crystal  case  functional  remark  transition level above valence band of β-Ga2O3 (+1/0) [eV]
interstitial H near the interface of amorphous Al2O3 on β-Ga2O3(-201)  1.1 Å into the amorphous Al2O3 from interface 2, bonded to 1 O at charge +1, bonded to 1 Ga at charge -1  TASK  one site in one model; one charge is only metastable; the H stays a proton, with its electrons on the stack's own atoms; the same calculation in HSE06 missed its lab check  4.99